r²SCAN+U shifted to the HSE06 gap gives CrTiWO6 (P42nm) a refractive index n (λ → ∞) of 2.64, an ε_inf of 6.95, a RI at 589 nm of 3.03, a birefringence in the long-wavelength limit of 0.119, a birefringence at a wavelength of 589 nm of 0.318 and a photon energy hν at the 1 per micron onset of direct absorption of 1.58 eV. r2SCAN predicts that Ba3RhAu (P21/m) has an interband contribution to ε2 at 0.5 eV of 40, an interband contribution to ε2 at 0.75 eV of 27, an interband contribution to ε2 at 1 eV of 14, an interband contribution to ε2 at 1.25 eV of 12, an interband contribution to ε2 at 1.5 eV of 12 and an interband contribution to ε2 at 2 eV of 13. r2SCAN gives Cu13Ge2 (P-1) a first-neighbor distance r(Cu–Cu) of 2.50 Å and a Cu–Ge nearest-neighbor distance of 2.51 Å. r²SCAN+rVV10 gives Y8As3TeSe4 (R-3m) a mean atomic volume of 24.7 Å³ per atom. r²SCAN+rVV10 gives C14H18Br4GeN2 (C2/m) a main component Vzz of the EFG tensor at N of -3.08 ×10²¹ V/m², an EFG asymmetry (N) of 0.17, a modulus of the nitrogen nuclear quadrupole coupling e²Qq/h of 1.52 MHz, a highest NQR transition frequency for N of 1.21 MHz, a main component Vzz of the EFG tensor at Ge of 2.23 ×10²¹ V/m² and an EFG asymmetry (Ge) of 0.35. r2SCAN gives Np2Se5 (P42/nmc) an average Bader volume of Np of 19.9 Å^3 and an average Bader volume of Se of 25.0 Å^3. r2SCAN gives Ba2Fe2Ge2N (C2/m) a net magnetization of 0.00 μ_B/atom. r²SCAN+rVV10 predicts that CdAlBiTe (R3m) has a B/G ratio of 2.27, a longitudinal sound velocity of 3.43 km/s, a transverse sound velocity of 1.80 km/s, a Debye velocity of 2.02 km/s, a Debye temp. of 187 K and a lower limit of lattice thermal conductivity of 0.38 W m⁻¹ K⁻¹. r2SCAN gives LaZnGa (P63mc) a Zn–Ga nearest-neighbor distance of 2.66 Å and a La–Ga nearest-neighbor distance of 3.12 Å. r2SCAN predicts that Sr2AgGa7 (P-4m2) has an interband contribution to ε2 at 3 eV of 17 and an interband contribution to ε2 at 5 eV of 5.1. r2SCAN predicts that LaGaO2S (P4mm) has a B/G ratio of 2.09, a longitudinal sound velocity of 5.62 km/s, a transverse sound velocity of 3.04 km/s, a Debye velocity of 3.39 km/s, a Debye temp. of 394 K and a lower limit of lattice thermal conductivity of 0.99 W m⁻¹ K⁻¹. r2SCAN gives ThCu4Au (F-43m) a real part of the dielectric constant at a wavelength of 633 nm of 9.7 and an ε2 at 633 nm of 33. r²SCAN+rVV10 gives ordered In0.5Al0.5F2 (C2/m) a mean atomic volume of 14.9 Å³ per atom. r2SCAN predicts that PtRhO2 (R-3m) has a mean Bader effective charge QB of Pt of 0.48 e, a mean Bader effective charge QB of Rh of 1.38 e and a mean Bader effective charge QB of O of -0.93 e. r2SCAN gives MnFe (C2/m) a calculated density of 7.02 g cm⁻³. r2SCAN gives BaAl2(P2O7)2 (P-1) a me* (3° from [10−1]) of 0.61 mₑ, a me* (19° from [111]) of 0.70 mₑ and a me* (10° from [1−11]) of 0.74 mₑ. r²SCAN+rVV10 gives C24H16Cl4Cu2FeN8 (P-1) a 2p-projected electron count per N site in the occupied bands of 3.4, a normalized first moment of the occupied N 2p projected density of states about the VBM of -5.24 eV, a 1s-projected electron count per H site in the occupied bands of 0.6, a normalized first moment of the occupied H 1s projected density of states about the VBM of -7.10 eV, a 3p-projected electron count per Cl site in the occupied bands of 5.0 and a normalized first moment of the occupied Cl 3p projected density of states about the VBM of -4.82 eV. r2SCAN predicts that BaRhAgSn2 (I-4m2) has a Fermi-level DOS including spin-orbit effects of 0.72 per eV per atom. r2SCAN predicts that ordered Ta0.5Nb0.5Mn (P4/mmm) has a modulus of the niobium nuclear quadrupole coupling e²Qq/h of 5.63 MHz, a highest NQR transition frequency for Nb of 0.939 MHz, a main component Vzz of the EFG tensor at Mn of 0.58 ×10²¹ V/m², an EFG asymmetry (Mn) of 0.94, a modulus of the manganese nuclear quadrupole coupling e²Qq/h of 4.64 MHz and a highest NQR transition frequency for Mn of 1.24 MHz. r2SCAN predicts that RuIrF6 (P312) has a m* of holes parallel to the (001) plane of 6.5 mₑ and a hole effective mass along the c axis of 7.7 mₑ. r2SCAN predicts that Ba6PtRu2O12Cl2 (P-3m1) has a Weiss temperature of -47 K. r2SCAN gives K2Zn2Be3F12 (P213) a ΔHf of -3.15 eV atom⁻¹. r2SCAN predicts that Mg2Pt5Au (Pbam) has an interband contribution to ε2 at 3 eV of 11 and an interband contribution to ε2 at 5 eV of 5.7. r²SCAN+rVV10 predicts that KLi2AcCl6 (R3) has a normalized first moment of the occupied Cl 3p projected density of states about the VBM of -1.25 eV. r2SCAN gives KFeVS3 (P21/m) a convex hull distance ΔE_hull of 18 meV atom⁻¹, a cohesive energy of the solid of 4.30 eV atom⁻¹ and a calculated density of 3.22 g cm⁻³. r2SCAN gives TeO2 (P-1) a band gap Eg neglecting spin-orbit coupling (r2SCAN) of 3.05 eV. When TeO2 (amorphous) is measured, the optical gap is 3.37 eV. r2SCAN gives Sc2NiGa3 (Cm) a 4p-projected electron count per Ga site in the occupied bands of 2.5 and a mean energy of the filled gallium 4p states measured from the Fermi level of -3.09 eV. r2SCAN predicts that Ti5CrGa2 (P-4m2) has a modulus of the gallium nuclear quadrupole coupling e²Qq/h of 9.33 MHz and a highest NQR transition frequency for Ga of 5.11 MHz. r2SCAN predicts that YPtSi2 (Immm) has an interband contribution to ε2 at 3 eV of 13 and an interband contribution to ε2 at 5 eV of 10. r2SCAN predicts that CsRb2K2ReO6 (C2/m) has a Re–O nearest-neighbor distance of 1.90 Å, a K–O nearest-neighbor distance of 2.68 Å, a Rb–O nearest-neighbor distance of 2.72 Å and a Cs–O nearest-neighbor distance of 2.84 Å. r2SCAN gives Sr3ScRu2O9 (P-3m1) a mean atomic volume of 12.5 Å³ per atom. r2SCAN predicts that Sr2Mg6Al (C2/m) has an average Bader volume of Sr of 23.3 Å^3, an average Bader volume of Mg of 24.8 Å^3 and an average Bader volume of Al of 54.3 Å^3.